DFT results

According to r²SCAN with half a core hole, an O atom (neighbours Ga at 2.00 Å (which has 5 O), Zn at 2.03 Å (5 O), Zn at 2.08 Å (4 O), In at 2.10 Å (4 O); 2.91 Å from the defect) at an O vacancy (charge +2; the missing O was bonded to 1 In, 1 Ga and 1 Zn; nearest metals In at 2.6 Å, Zn at 2.9 Å and Zn at 3.4 Å) in reduced-density amorphous InGaZnO4 (ρ = 5.24 g cm⁻³) (1 eV broadening, energies calibrated against the measured ZnO peak) (remark: such values missed their lab check; a learned potential made the glass; includes a lasting rearrangement of the glass) has a leading-edge position of the O K-edge XAS at σ_abs = 0.25 Mb of 530.87 eV, an O K-edge absorption centroid position in the 528–548 eV window of 538.60 eV, an O K-edge NEXAFS peak position (1st of 2) of 535.5 eV and an energy of the 2nd of 2 maxima in the oxygen K-edge X-ray absorption spectrum of 539.8 eV.